At the r2SCAN+rVV10 level, the C222_1 BaNb2O6(021)/Pbca PdS2(001) interface shows an interfacial work of separation of 0.351 J m-2, a minimum atom–atom distance between film and substrate of 2.62 angstrom and an interfacial dipole of -0.330 eV. According to r2SCAN+rVV10, Im-3m Na(100) on I4/mcm Mo2B(001), fit 4 has an interfacial work of separation of 1.31 J m-2, a minimum atom–atom distance between film and substrate of 2.93 angstrom and a contact potential of -2.27 eV.